Computed values

r²SCAN run on Ti2CS MAX phase finished: heat of formation = -1.43 eV per atom
r2SCAN+rVV10 with HSE06 band edges run on indium tantalate (110) with a sodium pentasulfide (011) overlayer finished: ΔEv (Na2S5 relative to InTaO4) = 2.03 eV, ΔEc (Na2S5 relative to InTaO4) = -0.546 eV